DFT results

As measured, unstrained BN (hexagonal, P63/mmc) has a band gap of 6.4 eV (approximate). At the HSE06@PBE level, wurtzite BN ((10-10) plane strained biaxially by -2%) shows a theoretical energy band gap of 6.47 eV.